Calculated properties

## amorphous SiO2 with 4.1 OH per nm², reaction O-[C3H9Si]* + Cu(hfac)2 → O-Cu(hfac)* + [C3H9Si]hfac (Cu(hfac)2 = bis(hexafluoroacetylacetonato)copper) at a full inhibitor layer of (dimethylamino)trimethylsilane (bound by SiMe3(NMe2) + H* → SiC3H9* + C2H7N; 2.8 per nm²), less one molecule per cell,, 1.45 nm² cell
ωB97M-V//r2SCAN+rVV10 results
remark: not checked against measurements; one patch of a glass that a learned potential made; the slab has a lower form
reaction energy to the adsorbed products, relative to the separated reactants: 0.47 eV
ΔE_r for non-interacting reactants going to non-interacting products: 1.30 eV

## amorphous HfO2 with 6.7 OH per nm², reaction O-H* + Hf(NMe2)4 → O-Hf(NMe2)3* + HNMe2 (Hf(NMe2)4 = tetrakis(dimethylamido)hafnium) at a full inhibitor layer of hexanethiol (bound by HexSH + OH* → C6H13S* + H2O; 4.2 per nm²), less one molecule per cell,, 1.19 nm² cell
rev-vdW-DF2//r2SCAN+rVV10 results
remark: not checked against measurements; one patch of a glass that a learned potential made; the top may be a constrained point on the way into the layer
ΔE_TS (vs. separated reactants): 0.82 eV
E_TS(inhibited) − E_TS(uninhibited), each at its best site: 2.49 eV

## clean W(110), reaction Mo(C6H6)2 → C12H11Mo* + H* (by C-H scission) at a full inhibitor layer of aniline (bound by aniline → C6H6N* + ½ H2; 2.7 per nm²), surface cell area 1.48 nm²
optB88-vdW//r2SCAN+rVV10 results
remark: not checked against measurements; the inhibitors move aside, over an unknown barrier
transition-state energy relative to the adsorbed state: 1.52 eV

## clean Cu(111), reaction [C4H9S]* + TiBr4 → Br* + [C4H9S]TiBr3 at a full inhibitor layer of butanethiol (bound by BuSH → C4H9S* + ½ H2; 6.1 per nm²), less one molecule per cell,, lateral cell area 1.48 nm², under 10 Pa of gas
transition-state theory on rev-vdW-DF2//r2SCAN+rVV10 results
remark: not checked against measurements; from a constrained structure, not a true saddle; the top may be a constrained point on the way into the layer; with estimated vibrations
Arrhenius activation energy E_a with the adsorbed state as initial state, T = 400 °C: 1.39 eV
decadic logarithm of the rate coefficient in s⁻¹ for reaction out of the adsorbed state at 400 °C: 2.7
log10 of the reactive sticking coefficient at 400 °C: -9.8

## pristine TiN(100), full inhibitor layer of CF3C2H4SH (bound by CF3C2H4SH → C3H4SF3* + ½ H2), supercell area 1.78 nm², surface density 5.6 molecules per nm²
r2SCAN+rVV10 results
remark: its electronic state is in doubt; the full layer is bonded otherwise than a lone molecule
widest opening diameter with the most weakly bound molecule removed: 1.2 Å
θ_vdW: 1
maximum pinhole diameter: 0.0 Å
average adsorbate height above the surface (to the top atom of each molecule): 6.5 Å

## clean Ru(0001), reaction C6H9* + H2 → BuCCH + H* at a full inhibitor layer of 1-hexyne (bound by BuCCH → C6H9* + ½ H2; 6.3 per nm²), surface cell area 1.57 nm²
optB88-vdW//r2SCAN+rVV10 results
remark: r2SCAN+rVV10 missed its lab check on layers' densities and losses
reaction energy to the adsorbed products, relative to the separated reactants: -0.14 eV
ΔE_r for non-interacting reactants going to non-interacting products: 1.45 eV
desorption energy of the gaseous by-product: 1.58 eV